MgHgSeTe (R3m), -3% uniaxial strain along [1-100]; MACE-MPA-0 (machine-learned potential); elastic strain energy: 3.678 meV/atom; uniaxial stress σ (positive in tension): -1.168 GPa